Computed values

compound, space group, method, result
In2GeSe4, C2/m, DFT-HSE06, theoretical smallest direct gap 0.93 eV
GaTiSbO6, Fdd2, r2SCAN+rVV10, theoretical smallest direct gap 3.30 eV
CuTcN2, P-6m2, DFT-HSE06, theoretical smallest direct gap 1.13 eV
TlMg2OsO6, P-1, DFT-HSE06, theoretical smallest direct gap 1.60 eV; crystallographic density D_x 7.44 g/cm^3; ΔE vs. competing phases 42 meV per atom
CuZr2N3, R3m, DFT-r2SCAN, theoretical smallest direct gap 1.42 eV
Ag3InHfO5, P31m, DFT-r2SCAN, theoretical smallest direct gap 0.97 eV
Ba2PdThO6, R-3, DFT-HSE06, theoretical smallest direct gap 3.53 eV
Tl(OH)3, R-3, DFT-HSE06, theoretical smallest direct gap 2.36 eV; theoretical energy gap including spin-orbit interaction 2.16 eV